Rh(Ge) Σ11 (113)/[1-10] symmetric tilt grain boundary, fcc Rh host with Ge at the boundary, A = 0.84 nm² per solute / r²SCAN (remark: not checked against measurements) / free-surface segregation energy from a substitutional site in bulk Rh (negative if bound) (solute left where the cleavage finds it): -1.28 eV